Calculated properties

When a three-step thermal ALD cycle Ni(dmap)2 → HI → H2 depositing Ni on Ni(111) (doses: 10 Pa for 2 s then 100 Pa for 10 s then 100 Pa for 10 s, with 5 s purges, dmap: 1-dimethylamino-2-propoxide) is calculated with a mean-field microkinetic model on optB88-vdW//rev-vdW-DF2 (worse than guessing on published processes) (remark: this model missed its lab check; the model has no sink for the precursor's carbon, so any that stays limits growth; self-limited growth, with solid C favoured; not yet steady), the net Ni growth per cycle (100 °C) is 0.24 atoms/nm².